Calculated properties

r²SCAN with HSE06 band edges run on ErAu on top of AlN (000-1) (remark: this method failed its lab check; 4f levels left out) finished: electron barrier = 2.30 eV, hole barrier = 3.31 eV
HSE06 hybrid DFT run on GaAs (110)/AlInAs2 (100) [zincblende (110)] junction (remark: not checked against measurements) finished: valence offset (film less substrate) = 0.11 eV, conduction offset (film less substrate) = 0.03 eV
r²SCAN with HSE06 band edges run on crystalline Ru3Pt on a ZrO2 substrate (remark: a learned potential made the glass; doubtful) finished: hole barrier = 3.175 eV
r²SCAN with HSE06 band edges run on crystalline TaZrN2 on amorphous ZrO2 (remark: a learned potential made the glass; doubtful) finished: hole barrier = 3.656 eV
r2SCAN meta-GGA run on Sr3Co on a ZrO2 substrate (remark: a learned potential made the glass) finished: work function of the parted electrode = 2.677 eV
r²SCAN+rVV10 run on In (101)/ZnGa2O4 (001) stack (remark: this method failed a lab check: a work of adhesion's change between two substrates) finished: work of separation = 0.94 J/m², work of adhesion (at most twice the metal's surface energy) = 0.94 J/m², contact angle = 35 degrees
r²SCAN+rVV10 with HSE06 band edges run on 1L MoSSe (S side down) on a CoSi2 (110) electrode (remark: this method failed a lab check: a barrier's change between two contacts, against spectra) finished: electron barrier = 0.508 eV, hole barrier = 1.439 eV
r2SCAN meta-GGA run on AuZn on top of 6H-SiC (0001) finished: interface energy = 1.66 J/m²
r²SCAN+rVV10 with HSE06 band edges run on SiC2N4 (110)/ZnSnP2 (110) junction finished: valence offset (film less substrate) = -1.65 eV, conduction offset (film less substrate) = 2.20 eV
r²SCAN+rVV10 with HSE06 band edges run on Cu3AsS4 (010)/hexagonal MoTe2 (0001) junction finished: valence offset (film less substrate) = 0.07 eV, conduction offset (film less substrate) = -0.17 eV
r²SCAN+rVV10 with HSE06 band edges run on Rh2S3 (001)/B6P (10-11) junction finished: valence offset (film less substrate) = 1.09 eV, conduction offset (film less substrate) = -0.96 eV
r²SCAN+rVV10 run on MoSe2 (0001) covered by Hf (0001) (remark: this method failed a lab check: work of separation) finished: work of separation = 2.26 J/m²